Calculated properties

bare monoclinic HfO2(-111), F atom (in CF; bonded to C) of reacted CF2 (split into CF (on Hf and O) and F (on Hf)), coverage 0.76 per nm²
functional: HSE06 ΔSCF on r2SCAN+rVV10 geometries
remark: its lab check passed, but had no case like this; other products may be lower
core-level F 1s binding energy (from the vacuum level of the adsorbate-free surface, calibrated to one measured line): 692.23 eV